Computed values

Experimentally, Ag0.5Au0.5 (alloy, Fm-3m) has a formation enthalpy of -0.95 kcal/mol, or -0.0412 eV/atom (solid solution).
Task: estimate the DFT-HSE06 result for AuAg (P4/nmm) (remark: doubtful: it includes the strain energy of another functional's geometry).
Answer: E$_f$ 0.0 eV per atom